Mg$_{2}$SnSiN$_{4}$ (I$\bar{4}$), $\mathrm{Al_{Sn}}$ center, substitution level 1/4 by SevenNet-0 (machine-learned potential) => substitution energy E$_{sub}$ -1.91 eV
sodium bismuth fluoride (NaBiF4) (R-3m, No. 166), Cd(Bi) defect, substituted fraction x = 1/4 by PET-OMat-S+D3(BJ) (machine-learned potential) => substitution energy E$_{sub}$ 2.50 eV
PtHg$_{4}$ (Im$\bar{3}$m), $\mathrm{Ni_{Pt}}$ center, substitution level 1/5 by MACE-MPA-0 (machine-learned potential) => substitution energy E$_{sub}$ 0.60 eV
In$_{6}$TeSe$_{3}$S$_{2}$, $\mathrm{Bi_{S}}$ center in a sheet, substitution level 1/6 by r2SCAN+D3(BJ) (remark: doubtful: it includes the strain energy of another functional's geometry) => substitution energy E$_{sub}$ 2.48 eV